trigonal PtAgF6 (platinum silver fluoride) (P-31c)
functional: SevenNet-l3i5 (machine-learned potential)
bulk modulus: 22 GPa